r2SCAN+rVV10 predicts that the reaction Si-O + H2S → Si-SH + H-O of one molecule with one Si-O bond in organosilica glass (SiCOH) with Si:CH3 = 3:2 (model composition Si₂₇C₁₈O₄₅H₅₄) (at one 1.62 Å bond picked as typical, with the attacked Si bonded to 3 O and 1 C, and the leaving O to 2 Si at an angle of 150° to the bond, in the product) (remark: the glass is a bond-switching model) has an attacked-Si Bader charge of 3.01 e, a Bader charge q(O) of the leaving atom of -1.46 e, a net atomic charge of the molecule's S from Bader analysis of -0.70 e and a Bader charge q(H) of the transferred atom of 0.64 e.
r2SCAN+rVV10 gives the reaction Si-O + NH3 → Si-NH2 + H-O of one molecule with one Si-O bond in SiO₂ glass of ordinary density modelled by the bond-switching method (at one 1.63 Å bond picked for a low transition state, with the attacked Si bonded to 4 O, and the leaving O to 2 Si at an angle of 133° to the bond, with the molecule beside it, before it reacts) (remark: the glass is a bond-switching model; other bonds change too) an attacked-Si Bader charge of 3.26 e, a Bader charge q(O) of the leaving atom of -1.63 e, a net atomic charge of the molecule's N from Bader analysis of -1.27 e and a Bader charge q(H) of the transferred atom of 0.44 e.